crystal, system, theory, remark, gallium-71 quadrupolar coupling C_Q [MHz]
low-density a-InGaZnO4 model with ρ = 5.53 g·cm⁻³, "Ga atom (bonded to 4 O; 3.05 Å from the defect) at interstitial H (charge +1; as a hydroxyl; nearest metals In at 2.6 Å, In at 2.6 Å, Zn at 2.8 Å, Ga at 3.0 Å and Ga at 3.0 Å)", HSE06 on r²SCAN geometries, such values missed their lab check; a learned potential made the glass, -11.2